Calculations on the reaction Cu(hfac)2* → Cu(hfac)* + hfac* on Al-terminated θ-CuAl2(001) precovered with 21.9 Cu per nm² (1.83 nm² cell, hfac: hexafluoroacetylacetonate) with rev-vdW-DF2 (remark: this method missed its lab check on clean surfaces' barriers; the surface itself rearranges; counts from the reactant's rearranged layer; the layer is metastable; only an estimate, as no saddle converged; it binds differently on the clean surface) yield a transition-state destabilization relative to the clean surface, both energies referenced to the gas (positive = less stable) of 3.02 eV.
Calculations on the band of the skeletal bend at Ru bonded to C and 9 Ru (mixed with the skeletal bend at CH2 bonded to C and three Ru; antisymmetric Ru-C stretch of CH2 bonded to C and three Ru; one mode per cell) at the reacting site before the step ZnEt* → Zn* + Et* (earlier: ZnEt2 dissociates at its bond to Et) on bare Ru(0001) (1.0 nm² cell) with r²SCAN+rVV10 yield a fraction of the band's vibrational character from the assigned motion of 38 %.
With ωB97X-D3(BJ), we obtain for the gas-phase abstraction Ru(acac)3 + OH → Ru(CH3C(O)CHC(CH2)O)(acac)2 + H2O (acac: acetylacetonate) a ΔS‡ for the triplet channel referenced to the isolated reactants (T = 298 K, p = 1 bar) of -153.5 J/(mol K) and a ZPE term in the triplet-channel enthalpy barrier referenced to infinitely separated reactants of -3.7 kJ mol⁻¹.
With HSE06 ΔSCF on r²SCAN geometries, we obtain for P on S's site in zinc-blende ZnS [F-43m] (charge +3, atom: S with 1 P at 2.17 Å and 3 Zn at 2.31 to 2.53 Å, 2.2 Å from the defect) (remark: such values missed their lab check, which had only other elements) a S 2p XPS chemical shift relative to the defect-free host of 2.17 eV.
With DFT (PBEsol), we obtain for Pt_3 cluster on the clean InP(110) surface (lowest form found, including any reaction with the surface) (remark: the same calculation in r2SCAN+rVV10 missed its lab check; may include a change of the surface itself; an atom lies within the surface; it reacts with the surface, and a lower structure may well be missing; the program warned about an electronic state) an average energy per atom needed to remove all atoms of the cluster from the surface to vacuum as free atoms of 6.68 eV.
With hybrid DFT (HSE06), we obtain for a pair made of Mg on the Si site and vanadium on the Si site in 4H-SiC (4H polytype, charge -2, spin 1/2, on the quasi-cubic site of Si and the quasi-cubic site of Si, about C1 symmetry, nucleus: Si with 4 C at 1.81 to 1.90 Å, 3.1 Å from the atom with the most spin) a site spin magnetisation (Voronoi-cell integration) of 0.006 electrons, a spin-up minus spin-down s occupation in the atom's PAW sphere of 0.003 electrons, a Np↑ − Np↓ in the atom's PAW sphere of 0.005 electrons and an atomic d spin population ρd (PAW sphere) of -0.002 electrons.
With binary-encounter-Bethe (BEB) theory on Hartree-Fock orbitals with an ωB97M-V threshold, we obtain for gaseous Si(NH2)2 (name: diamidosilicon) (remark: this method missed its lab check) a maximum of the total ionization cross section σ_ion(E) for electron collisions of 8.48 Å².
With DFT (r2SCAN), we obtain for boron-doped In2O3 (Ia-3) with [B_In] = 1.9×10²¹ cm⁻³ (6.25% of that sublattice) (periodic array of neutral dopants, site beside 6 O, at the undoped r2SCAN lattice, site symmetry 1, no spin-orbit coupling) (remark: the same calculation in HSE06 missed its lab check; another form is close in energy, and other methods may prefer it; other states lie between the host-like edges) a calculated change in Eg with doping (host-like valence edge to host-like conduction edge) of 0.045 eV.
Calculations on gaseous AsH2Et (name: ethylarsine) with G0W0@ωB97X-D3(BJ)//ωB97X-D3(BJ) (remark: not checked against measurements) yield a negative of the energy of occupied level 9 relative to vacuum, counted from the highest, degenerate levels grouped of 21.1 eV and a negative of the energy of occupied level 10 relative to vacuum, counted from the highest, degenerate levels grouped of 24.5 eV.
Calculations on solute Be atoms in Mo2C [#60] (rich limits set by the pure elements or spontaneous vacancies, ignoring other compounds) with PBEsol on r²SCAN geometries (remark: the same calculation in r2SCAN missed its lab check) yield a Q (V_Mo mechanism, equilibrium, Mo-rich, from the most stable site) of 5.11 eV and an equilibrium activation energy Q for diffusion via Mo vacancies in the C-rich limit, measured from its lowest-energy site of 4.80 eV.
Calculations on the nearest metal to an H on metal at interstitial H (charge -1) in am-Ga2O3 with HSE06 on r²SCAN geometries (remark: such values missed their lab check; a learned potential made the glass; some sites aren't minima in HSE06; some sites include a lasting rearrangement of the glass; most sites probably have a lower form) yield a mean absolute ⁷¹Ga quadrupolar coupling constant C_Q over 33 sites where that atom is Ga of 25.2 MHz, a minimum magnitude of C_Q(⁷¹Ga) over 33 such Ga sites of 6.7 MHz, an absolute ⁷¹Ga C_Q (highest of 33 sites where that metal is Ga) of 47.4 MHz, a 1σ spread in the absolute ⁷¹Ga quadrupole coupling constant C_Q across 33 sites where the atom is Ga of 9.8 MHz, a mean magnitude of the ⁷¹Ga quadrupole coupling constant C_Q over the 18 sites bonded to 3 O and 1 H of 25.0 MHz and a mean magnitude of the ⁷¹Ga quadrupole coupling constant C_Q over the 12 sites bonded to 4 O and 1 H of 26.0 MHz.
Calculations on the reaction Ge-Se + HCl → Ge-Cl + H-Se of one molecule with one Ge-Se bond in GeSe2 in non-crystalline form (at one 2.38 Å bond picked as typical, with the attacked Ge bonded to 4 Se, and the leaving Se to 2 Ge at an angle of 80° to the bond, at the transition state) with r²SCAN+rVV10 (remark: a learned potential made the glass; the highest of 2 saddles) yield a partial charge of the attacked germanium from Bader analysis of 1.09 e, a QTAIM charge of the leaving Se atom of -0.24 e, a QTAIM charge of the molecule's Cl atom of -0.62 e and a Bader charge on the transferred H atom of 0.12 e.